La4PtZn2Pd (space group Pmm2)
functional: HSE06
density of states within about 0.2 eV of the Fermi energy: 0.796 states/eV per atom

Mn4CoPtNi4 (space group P4/m), biaxially strained by +3% in the (001) plane, cell otherwise fixed
functional: r2SCAN
remark: not the ground state
density of states within about 0.2 eV of the Fermi energy: 0.450 states/eV per atom
spin polarization P close to the Fermi level: -29.51 %
maximum local spin moment: 3.743 μ_B

Ti3Co2Au3 (space group P-62m), +2.25% shear, axes [11-20] and [0001]
functional: r2SCAN
density of states within about 0.2 eV of the Fermi energy: 0.692 states/eV per atom
strain energy per atom: 1.425 meV per atom
shear component of the stress tensor: 1.365 GPa

Ni2CuSn (space group Fm-3m), ε_[110] = +2%, uniaxial
functional: SOGGA11
density of states within about 0.2 eV of the Fermi energy: 0.658 states/eV per atom
average Fermi velocity: 5.189 10⁵ m/s
strain energy per atom: 0.289 meV per atom
uniaxial stress (tension positive): 0.174 GPa

Sc4RhCo3 (space group P4/mmm)
functional: PBEsol
remark: doubtful: the average over energy may be far from the value at the Fermi level itself, and can even change the other way
density of states within about 0.2 eV of the Fermi energy: 0.476 states/eV per atom

CoGe (space group F-43m)
functional: r2SCAN+rVV10
density of states within about 0.2 eV of the Fermi energy: 0.575 states/eV per atom
average Fermi velocity: 5.261 10⁵ m/s
structural energy difference relative to the C2/m form: 771.9 meV per atom

TaSn2S6 (space group R-3), +0.75% shear, axes [11-20] and [0001]
functional: LDA
density of states within about 0.2 eV of the Fermi energy: 0.231 states/eV per atom

Mn3Co2PtNi2 (space group Fmmm)
functional: HSE06
remark: doubtful: the cell isn't fully relaxed
density of states within about 0.2 eV of the Fermi energy: 0.290 states/eV per atom
spin polarization P close to the Fermi level: -28.72 %
maximum local spin moment: 4.124 μ_B

Pd4Zn3Al (space group I4/mmm)
functional: HSE06
density of states within about 0.2 eV of the Fermi energy: 0.281 states/eV per atom

Ba2NiAl (space group R3m)
functional: r2SCAN+rVV10
density of states within about 0.2 eV of the Fermi energy: 1.101 states/eV per atom
average Fermi velocity: 2.752 10⁵ m/s

LaBiS (space group P4/nmm), (001)-plane biaxial strain: -2.4%
functional: vdW-DF-cx
remark: doubtful: the k-mesh, or the interpolation on it, may be too coarse
density of states within about 0.2 eV of the Fermi energy: 0.111 states/eV per atom

ScO2 (space group I41/amd)
functional: LDA
density of states within about 0.2 eV of the Fermi energy: 1.476 states/eV per atom
structural energy difference relative to the C2/m form: 527.0 meV per atom